Task: estimate the PET-OMat-S (machine-learned potential) result for Zn2SnSe2Te (I4/mmm, no. 139).
Answer: formation energy per atom -0.26 eV/atom